r2SCAN molecular dynamics predicts that the recoil ejection of O from the surface of initially bare Ru(0001), then modified (added O: 1.3 per nm²) (kick along the outward normal to the O atom, which has 3 O-Ru bonds to the surface and is outermost, 0.76 nm² cell at 0 K) (remark: this method missed its lab check on differences between elements' cohesive energies; from the kinematics of one elastic head-on hit from behind, so not a sputtering threshold) has an incident He ion energy Ei at which T_max reaches the recoil threshold of 9.94 eV, an incident Ne ion energy Ei at which T_max reaches the recoil threshold of 6.45 eV, an incident Ar ion energy Ei at which T_max reaches the recoil threshold of 7.79 eV, an incident Kr ion energy Ei at which T_max reaches the recoil threshold of 11.8 eV, an incident Xe ion energy Ei at which T_max reaches the recoil threshold of 16.4 eV and an electron beam energy at the knock-on threshold of 44.5 keV.
r2SCAN molecular dynamics predicts that the recoil ejection of H from the surface of GaN(0001), with H on three in four of the top Ga atoms (T = 0 K, cell area A = 1.05 nm², outward recoil ⊥ surface, outermost H bound to 1 surface Ga) (remark: not checked against measurements; from the kinematics of one elastic head-on hit from behind, so not a sputtering threshold) has an incident He ion energy Ei at which T_max reaches the recoil threshold of 5.52 eV, an incident Ne ion energy Ei at which T_max reaches the recoil threshold of 19.6 eV, an incident Ar ion energy Ei at which T_max reaches the recoil threshold of 36.9 eV, an incident Kr ion energy Ei at which T_max reaches the recoil threshold of 75.5 eV, an incident Xe ion energy Ei at which T_max reaches the recoil threshold of 117 eV and an electron beam energy at the knock-on threshold of 1.63 keV.
r2SCAN molecular dynamics gives the recoil ejection of Pt from the surface of Pt(111) without adsorbates (momentum imparted at polar angle 25° from the outward normal, azimuth random among open directions, to the outermost Pt (9 Pt–Pt bonds to the surface), cell area 0.80 nm², T = 0 K) (remark: this method missed its lab check on differences between elements' cohesive energies; r2SCAN probably overstates the slab's magnetism; a weaker kick sends it skimming sideways, and might free it in the end; from the kinematics of one elastic head-on hit from behind, so not a sputtering threshold) an incident He ion energy Ei at which T_max reaches the recoil threshold of 128 eV, an incident Ne ion energy Ei at which T_max reaches the recoil threshold of 29.7 eV, an incident Ar ion energy Ei at which T_max reaches the recoil threshold of 17.9 eV, an incident Kr ion energy Ei at which T_max reaches the recoil threshold of 12.0 eV, an incident Xe ion energy Ei at which T_max reaches the recoil threshold of 10.5 eV and an electron beam energy at the knock-on threshold of 575 keV.
r2SCAN molecular dynamics gives the recoil ejection of N from the surface of initially clean Cu(110) with 1.4 N atoms added per nm² (N knocked outward at 0° to the surface normal, no atom higher, 5 N-Cu bonds to the substrate, 0.72 nm² supercell at 0 K) (remark: this method missed its lab check on differences between elements' cohesive energies; from the kinematics of one elastic head-on hit from behind, so not a sputtering threshold) an incident He ion energy Ei at which T_max reaches the recoil threshold of 6.75 eV, an incident Ne ion energy Ei at which T_max reaches the recoil threshold of 4.82 eV, an incident Ar ion energy Ei at which T_max reaches the recoil threshold of 6.07 eV, an incident Kr ion energy Ei at which T_max reaches the recoil threshold of 9.50 eV, an incident Xe ion energy Ei at which T_max reaches the recoil threshold of 13.4 eV and an electron beam energy at the knock-on threshold of 29.0 keV.
r2SCAN molecular dynamics predicts that the recoil ejection of Al from the surface of initially clean Al(110) with 6.7 O atoms added per nm² (Al launched straight out along the surface normal, 7×Al-Al + 4×Al-O bonds, 1.75 Å under the highest atom, A = 0.90 nm², T = 0 K) (remark: this method missed its lab check on differences between elements' cohesive energies; from the kinematics of one elastic head-on hit from behind, so not a sputtering threshold) has an incident He ion energy Ei at which T_max reaches the recoil threshold of 18.8 eV, an incident Ne ion energy Ei at which T_max reaches the recoil threshold of 8.63 eV, an incident Ar ion energy Ei at which T_max reaches the recoil threshold of 8.78 eV, an incident Kr ion energy Ei at which T_max reaches the recoil threshold of 11.5 eV, an incident Xe ion energy Ei at which T_max reaches the recoil threshold of 14.9 eV and an electron beam energy at the knock-on threshold of 95.1 keV.